Computed values

## H$_2$ adsorbate on Rh(211) precovered with acetylacetonate (acac) at an areal density of 2.2 nm⁻², 1.78 nm² cell, acac: acetylacetonate
rev-vdW-DF2 results
remark: this method missed its lab check on clean surfaces; it may split as it lands
adsorption energy (negative values indicate binding): -0.21 eV

## ZrCl$_4$ on GaN(10-10) with NH$_2$ on all top Ga sites and H on all top N sites, one per site, intact molecule, surface coverage 1.01 nm^-2
r²SCAN+rVV10 results
remark: not checked against measurements
E$_{ads}$ (negative for stable adsorption): -2.38 eV